Calculated properties

formula & theory & remark & result \\
\hline
a-(ZnO)$_{0.449}$(SnO$_2$)$_{0.289}$(GeO$_2$)$_{0.193}$(Al$_2$O$_3$)$_{0.07}$ & r2SCAN+rVV10 & a learned potential made the glass & harmonic heat capacity (500 K) 0.554 J/(g K); harmonic heat capacity (600 K) 0.574 J/(g K) \\
amorphous Sn61Zn39 oxide & r2SCAN+rVV10 & a learned potential made the glass & mean Born charge (O) -2.07 e; mean Born charge (Sn) 4.04 e; mean Born charge (Zn) 2.22 e \\